Calculated properties

amorphous GaZnO_x (Ga/Zn = 1/1), Ga atom (bonded to 4 O; 3.25 Å from the defect) at an O vacancy (charge 0; the missing O was bonded to 1 Ga and 3 Zn; nearest metals Zn at 1.6 Å, Ga at 1.6 Å, Zn at 1.8 Å, Ga at 3.0 Å and Zn at 3.0 Å) by DFT (r2SCAN) (remark: not checked against measurements; a learned potential made the glass; with the core hole its sign may differ) → initial-state ΔBE(Ga 1s) vs. the Ga mean in the defect-free film 0.29 eV, initial-state ΔBE(Ga 1s) vs. the same atom without the defect -0.07 eV
hydroxylated anatase TiO2(001) surface (4.7 terminal OH/nm²), O atom (in C3H9O3Ti; bonded to C and Ti; one of 2 alike) of the adsorbed product of the step O-H* + Ti(OMe)4 → O-Ti(OMe)3* + MeOH, adsorbate coverage of 0.78 per nm² by PBEsol ΔSCF on r2SCAN+rVV10 geometries (remark: not checked against measurements; the real surface's full reconstruction is left out; the product may have lower forms) → core-level O 1s binding-energy shift (relative to O bonded to C and Ti in gaseous Ti(OMe)4) 0.13 eV
amorphous Ga-Zn oxide (Ga:Zn = 1:2), O atom (bonded to 3 Ga; 2.68 Å from the defect) at an O vacancy holding two H (charge 0; as two H on metals; the missing O was bonded to 1 Ga and 3 Zn; nearest metals Zn at 2.0 Å, Ga at 2.2 Å, Zn at 2.3 Å, Zn at 2.3 Å and Ga at 3.3 Å) by DFT (r2SCAN) (remark: such values missed their lab check; a learned potential made the glass) → nuclear quadrupole coupling constant C_Q of ¹⁷O 5.73 MHz, EFG tensor asymmetry 0.25
monoclinic HfO2 (P21/c), N on O's site, threefold O site, charge +4, 1 unpaired electron, N relaxed off the site, like an interstitial beside a vacancy, no free-carrier scattering, 1e20 defects/cm³ by PBEsol (partly with r2SCAN force constants) + T-matrix and Boltzmann transport (remark: the same calculation in r2SCAN missed its lab check on dopants that give free carriers; leaves out scattering by the defect's spin or reorientation; the host's anharmonic force constants fit less well than usual) → average phonon-defect scattering rate at 1.5 THz due to the mass difference only 0.00016 ns⁻¹, average phonon-defect scattering rate at 2 THz due to the mass difference only 0.00048 ns⁻¹, average phonon-defect scattering rate at 3 THz due to the mass difference only 0.0029 ns⁻¹, average phonon-defect scattering rate at 4 THz due to the mass difference only 0.019 ns⁻¹, average phonon-defect scattering rate at 6 THz due to the mass difference only 0.31 ns⁻¹, average phonon-defect scattering rate at 8 THz due to the mass difference only 5.7 ns⁻¹
(H3Si)3N adsorbed on pristine Pd(111), coverage 0.95 per nm², reacted: split into Si3NH6 (on Pd) and 3 × H (on Pd), 3 Si-H bonds opened by r2SCAN+rVV10 → shortest interfacial Si-Pd bond, adsorbate Si to substrate Pd 2.30 Å, shortest interfacial N-Pd bond, adsorbate N to substrate Pd 2.30 Å, shortest interfacial H-Pd bond, adsorbate H to substrate Pd 1.74 Å
α-cristobalite SiO2(101) with a surface OCH3 density of 4.9 nm⁻², C atom (in CH3; bonded to 3 H, and to C of the surface) of reacted AlMe3 (split into C2H6Al (on O) and C2H6 (with CH3 from the slab, with no bond to the surface)), adsorbate coverage of 0.61 per nm² by r2SCAN on r2SCAN+rVV10 geometries (remark: other products may be lower) → ground-state partial charge on C from Bader analysis -0.03 e, atoms-in-molecules (AIM) charge on C with the core vacancy present and its charge counted -1.12 e, ΔN_Bader of the adsorbate (core-hole state minus ground state, overestimates charge transfer) 0.63
the reaction Al(CH2CHCH2)* → Al* + CH2CHCH2* on Al-terminated NiAl(100) by r2SCAN+rVV10//rev-vdW-DF2 (remark: the same calculation in rev-vdW-DF2 missed its lab check; the saddle has no imaginary mode on a rigid slab; the barrier may be too low, as DFT didn't follow the whole path) → activation barrier relative to the adsorbed reactant 0.39 eV
adsorbed Si2H6 on clean GaN(10-10), adsorbed without dissociation, 1.01/nm² by r2SCAN+rVV10 (remark: at best metastable, as a reacted form is lower in r2SCAN+rVV10) → surface distortion energy 0.05 eV, distortion energy of the adsorbate, E_dist,ads 0.08 eV, interaction energy (E_int) of the distorted fragments, adsorbate and surface -0.87 eV, E_c^nl contribution to E_ads -0.31 eV
MoC (P-6m2, hexagonal), fluorine interstitial, most stable configuration, F chemical potential from HF (reactant) and H2 (product) by RPBE on rescaled r2SCAN geometries (remark: not checked against measurements) → energy of solution ΔE_sol (ZPE not included) 5.40 eV, E_sol incl. r2SCAN ZPE 5.36 eV
fluorinated α-Al2O3 (0001) surface with an F coverage of 10.2 nm⁻², top Al atom (originally bonded to 3 F and 3 O) carrying 3 acnac (the surface has 3 F fewer; acnac = 4-iminopent-2-en-2-olate), rebuilt surface geometry, in-plane cell area 1.37 nm² by r2SCAN+rVV10 (remark: a state may be metastable; crowded by its periodic images; the surface has many rebuilt forms, and lower ones may exist) → q_Bader(Al) 2.60 e, net Bader charge of all ligands -2.53 e, Δz of the Al atom (positive outward) 0.07 Å, minimum Al-surface bond length 1.87 Å, CN of Al to the surface (remaining bonds, excluding ligands) 3
hydroxylated h-La2O3(0001) slab carrying 10.0 OH groups per nm², band of the umbrella of CH3 bonded to Si (3 modes per cell) at the reacting site after the step O-H* + SiMe3(NMe2) → O-SiMe3* + HNMe2, 1.2 nm² surface cell by r2SCAN+rVV10 (remark: such values missed their lab check in r2SCAN+rVV10; one of several forms of this termination; the product may have lower forms) → harmonic vibrational frequency (intensity-weighted average) 1256 cm^-1, harmonic wavenumber with deuterium substituted for hydrogen 999 cm^-1
amorphous InZnO_x (In/Zn = 2/1), In atom (with a share of the trapped electrons; neighbours O at 2.18, 2.19, 2.24 and 2.33 Å; nearest metal In at 3.14 Å; 2.86 Å from the defect) at interstitial H (charge -1; as a hydroxyl; nearest metals Zn at 2.3 Å, In at 2.5 Å, In at 2.7 Å, In at 2.8 Å and In at 2.9 Å) by DFT (r2SCAN) (remark: such values missed their lab check, which had only other elements; a learned potential made the glass; it may ionize in a larger cell; metals trap two of the electrons, and in HSE06 such forms are almost never as stable as charge +1) → C_Q(¹¹⁵In) 290 MHz, EFG tensor asymmetry 0.57
intermediate of the gas-phase reaction CoCp2 + Si(OH)3(Si(OH)3) → Co(Si(OH)3)Cp + Si(OH)3(cyclo[CHCHCHCHCH]), doublet, whose only reacting bonds are the old Co-C and the new Co-Si; second reactant: a molecular model of an oxygen vacancy, which is an Si-Si bond; surface modeled: silica by ωB97X-D3(BJ) → r(Si–C) for the bond made in the reaction 2.54 Å, Mayer bond order of the new Si–C bond made by the reaction 0.21
MgZnO2 (Pmc21) with Ga on 12.5% of the Zn sites (2.6×10²¹ cm⁻³), ordered alloy, periodic array of neutral dopants, at the undoped r2SCAN lattice, no spin-orbit coupling by LAK on r2SCAN geometries (remark: not checked against measurements) → free-electron count per dopant 1
amorphous InGaO_x (In/Ga = 1/2), O atom (bonded to 2 In and 1 Ga; 3.81 Å from the defect) at interstitial H (charge -1; as a hydroxyl; nearest metals Ga at 2.3 Å, Ga at 2.5 Å, In at 2.5 Å, Ga at 2.9 Å and In at 3.0 Å) by HSE06 on r2SCAN geometries (remark: such values missed their lab check; a learned potential made the glass; metals trap two of the electrons, and in HSE06 such forms are almost never as stable as charge +1; includes a lasting rearrangement of the glass) → nuclear quadrupole coupling constant C_Q of ¹⁷O 4.04 MHz
NiCl2(10-14) with one added NiCl2 unit, reaction Ni* + Cl* + HI(g) → NiI* + HCl(g) at the added Ni atom (originally bonded to 4 Cl), 1.44 nm² supercell by HSE06-D3(BJ)//r2SCAN+rVV10 (remark: not checked against measurements) → reaction energy of the ligand uptake step -0.36 eV
bare AlN(10-10) surface, band of the Al-N stretch of N bonded to Al and two C (one mode per cell) at the reacting site after the step Hf(NMe2)4 → Hf(NMe2)3* + NMe2*, 0.9 nm² surface cell by DFT-PBEsol (remark: not checked against measurements; the product may have lower forms; less sure, as it couples to atoms that were held) → per-cell infrared absorption intensity for light polarized normal to the surface 1.8 km/mol
amorphous In-Zn oxide (In:Zn = 1:1), Zn atom (bonded to 4 O; 3.99 Å from the defect) at an O vacancy (charge +2; the missing O was bonded to 2 In and 2 Zn; nearest metals In at 2.2 Å, Zn at 2.3 Å, Zn at 2.5 Å, In at 2.7 Å and Zn at 2.9 Å) by LAK on r2SCAN geometries (remark: such values missed their lab check; a learned potential made the glass; includes a lasting rearrangement of the glass) → QCC C_Q for Zn-67 17.1 MHz
a-InGaZnO (In:Ga:Zn = 4:1:1), O atom (bonded to 3 In; 3.00 Å from the defect) at an O vacancy (charge +2; the missing O was bonded to 2 In and 1 Zn; nearest metals In at 2.3 Å, Zn at 2.4 Å, In at 2.6 Å, Zn at 2.9 Å and In at 3.1 Å) by DFT (r2SCAN) (remark: not checked against measurements; a learned potential made the glass; without the cell's charged background, about 0.2 eV higher per unit of positive charge; with the core hole its sign may differ) → initial-state ΔBE(O 1s) vs. the O mean in the defect-free film 0.06 eV, initial-state ΔBE(O 1s) vs. the same atom without the defect 0.33 eV
zinc-blende GaP (F-43m), Mg on Ga's site next to Si on Ga's site, charge 0 by DFT (r2SCAN) (remark: such values missed their lab check, which had only other elements; one k-point can split like atoms by about 0.3 eV) → initial-state P 2p BE shift vs. pristine bulk (one atom, 1.4 Å from defect center) -0.17 eV, initial-state contribution to the P 2p XPS binding-energy shift from the pristine crystal, averaged over 2 atoms 3.0 Å from the defect centre 0.43 eV, initial-state contribution to the P 2p XPS binding-energy shift from the pristine crystal, averaged over 2 atoms 3.1 Å from the defect centre -0.68 eV, initial-state contribution to the Ga 2p XPS binding-energy shift from the pristine crystal, averaged over 4 atoms 3.3 Å from the defect centre 0.05 eV, initial-state P 2p BE shift vs. pristine bulk (one atom, 4.0 Å from defect center) 0.43 eV, initial-state P 2p BE shift vs. pristine bulk (one atom, 4.2 Å from defect center) -0.70 eV
β-Ga2O3 (C2/m, monoclinic), gold-on-gallium substitution, charge state -1, total spin 1/2, Ga site with CN = 6 (avg. Ga–O 2.00 Å), point group ≈ C1 by PBEsol on HSE06 geometries → total spin population on the Au atoms 0.52 electrons, total spin population on the Ga atoms 0.02 electrons, total spin population on the O atoms 0.47 electrons
CoCp(CO)2 adsorbed on bare GaAs(110), adsorbed without dissociation, 0.74/nm² by rev-vdW-DF2//r2SCAN+rVV10 (remark: the same calculation in r2SCAN+rVV10 missed its lab check) → E_ads (negative for stable adsorption) -0.56 eV
reaction AlH(Me-amd)* → Al(Me-amd)* + H* on Al/Cu-terminated η2-CuAl(001) (axes b < c < a), Me-amd: N,N'-dimethylacetamidinate by r2SCAN+rVV10//rev-vdW-DF2 (remark: the same calculation in rev-vdW-DF2 missed its lab check; the barrier may be too low, as DFT didn't follow the whole path) → activation barrier relative to the adsorbed reactant 1.34 eV
aqueous Si-O scission with F⁻ as the etching species (Si(OSiH3)F2-OSiH3 cluster for SiO2), 6 additional explicit water molecules, 1 M etchant, associative mechanism by LC-ωPBE-D3(BJ)/SMD//B3LYP-D4 (remark: this method missed its lab check) → ΔG(TS4) vs. separated reactants (H transfer, 25 °C) 16.5 kJ mol⁻¹, Gibbs free energy change from the separated reactants to the fourth intermediate (an adduct) at 25 °C 21.9 kJ mol⁻¹, free-energy difference at 25 °C (fifth transition state, with Si–O cleavage, minus separated reactants) 32.3 kJ mol⁻¹, Gibbs free energy change from the separated reactants to the product complex at 25 °C -3.6 kJ mol⁻¹